Calculated properties

crystal & system & functional & remark & saddle-point energy with respect to the gaseous reactant [eV] \\
\hline
the reaction Rh(C2H4)2(Cp)* → Rh(C2H4)(Cp)* + C2H4* on Rh(111) & - & RPBE//rev-vdW-DF2 & a lower path, on which other bonds change too, may exist & 1.76 \\
reaction Ti(N(CH3)2)4* → Ti(N(CH3)2)3* + N(CH3)2* on Si-terminated C54-TiSi2(111) & - & RPBE//rev-vdW-DF2 & - & 0.64 \\
*NH$_3$ → *NH$_2$ + *H on CH$_2$CHCHCH$_2$*-precovered Ru(0001), 2.0 CH$_2$CHCHCH$_2$* nm⁻² & 1.02 nm² cell & rev-vdW-DF2 & this method missed its lab check on clean surfaces' barriers; any barrier to entering the layer is left out & 0.28 \\
HCOOH* dissociation to CHOH* + O* on Br/Mo(110) with 5.3 Br atoms/nm² & 1.12 nm² cell & optB88-vdW//rev-vdW-DF2 & the same calculation in rev-vdW-DF2 missed its lab check on clean surfaces' barriers; the barrier may be too high, as the path starts above the reactants' lowest state; any barrier to entering the layer is left out & -0.71 \\
bond scission in AlH(CH$_3$)$_2$* to give AlH(CH$_3$)* and CH$_3$* on Al-terminated θ-CuAl$_2$(001) with a pre-existing acac adlayer of 2.2 ligands per nm² & 1.83 nm² cell, acac: acetylacetonate & optB88-vdW//rev-vdW-DF2 & the same calculation in rev-vdW-DF2 missed its lab check on clean surfaces' barriers; the layer has a lower arrangement that the search missed; the surface itself rearranges; counts from the reactant's rearranged layer & -1.44 \\
reaction Ni(acac)2* → Ni(CH3C(O)CC(CH3)O)(acac)* + H* on Al/Ni-terminated NiAl(110) precovered with 1.2 acac per nm² & 1.64 nm² cell, acac: acetylacetonate & optB88-vdW//rev-vdW-DF2 & the same calculation in rev-vdW-DF2 missed its lab check on clean surfaces' barriers; any barrier to entering the layer is left out & -0.35 \\
PtCl2(CO)2 dissociation into PtCl2(CO) and CO on the Si-terminated (011) surface of PtSi (lattice axes b < a < c) & - & RPBE//rev-vdW-DF2 & it probably has a faster way to split; only an estimate, as no saddle converged; the top lies below the separated reactants or products & -0.28 \\
reaction cyclo[CH2CH2CH2CH2CH2CH2]* → cyclo[CH2CH2CH2CH2CH2CH]* + H* on Si-terminated TiSi(210) (axes b < c < a) & - & RPBE//rev-vdW-DF2 & - & 1.70 \\
reaction Ru(C6H6)(chd)* → Ru(chd)* + C6H6* on Al-terminated RuAl(100) & chd: 1,3-cyclohexadiene & RPBE//rev-vdW-DF2 & only an estimate, as no saddle converged & 1.85 \\
SiF$_2$I$_2$* -> SiF$_2$I* + I* on IrSi(011) with Si termination, in the b < a < c setting & - & RPBE//rev-vdW-DF2 & - & 0.58 \\
the reaction SiI3N(C(CH3)(NCH3))(CH3)* → Me-amd* + SiI3* on Sc/Si-terminated ScSi(010) (axes c < a < b) & Me-amd: N,N'-dimethylacetamidinate & RPBE//rev-vdW-DF2 & it probably has a faster way to split; only an estimate, as no saddle converged; a reactant or product has no intact minimum & -0.40 \\
loss of a single I ligand (Al(acac)I2* → Al(acac)I* + I*) on CoAl(110) with mixed Al/Co termination & acac: acetylacetonate & optB88-vdW//rev-vdW-DF2 & the same calculation in rev-vdW-DF2 missed its lab check; the barrier may be far too high, as the path may not begin at the reactant's lowest pose & -2.20 \\
dissociation of adsorbed Si$_2$Cl$_6$ into 2 adsorbed SiCl$_3$ on the Si-terminated NiSi$_2$(111) surface & - & RPBE//rev-vdW-DF2 & a lower path, on which other bonds change too, may exist; only an estimate, as no saddle converged & 1.95 \\
H abstraction from adsorbed BH$_2$OC(CF$_3$)(CHC(CF$_3$)(O)), giving BHOC(CF$_3$)(CHC(CF$_3$)(O))* + H*, on Ir(111) & - & rev-vdW-DF2 & this method missed its lab check; the saddle has no imaginary mode on a rigid slab; the barrier may be too low, as DFT didn't follow the whole path; the barrier may be far too high, as the path may not begin at the reactant's lowest pose & -1.66 \\
the reaction SiCl3N(C(CH3)(NCH3))(CH3)* → SiCl2N(C(CH3)(NCH3))(CH3)* + Cl* on Si-terminated CoSi2(111) & - & rev-vdW-DF2 & this method missed its lab check; the saddle is mainly another motion than the bond's breaking & 0.16 \\
the reaction SiCl2(CH3)2* → SiCl(CH3)2* + Cl* on Cu(111) & - & RPBE//rev-vdW-DF2 & - & 1.66 \\
SiCl$_3$N(C(CH$_3$)(NCH(CH$_3$)$_2$))(CH(CH$_3$)$_2$)* decomposition to SiCl$_3$* and iPr-amd* on CoSi(100) with Co/Si termination & iPr-amd: N,N'-diisopropylacetamidinate & RPBE//rev-vdW-DF2 & only an estimate, as no saddle converged; further bonds break past the saddle & 2.77 \\
SiI$_3$OCH$_3$(ads) → CH$_3$O(ads) + SiI$_3$(ads) on TaSi$_2$(10$\bar{1}$2) with Si termination & - & RPBE//rev-vdW-DF2 & the path may rise further; only an estimate, as no saddle converged; further bonds break past the saddle & 0.97 \\